r2SCAN+U+rVV10 gives VB2O4 [P2_1/c, #14] a density of 3.91 g/cm³ and an energy above competing phases of 58 meV/atom.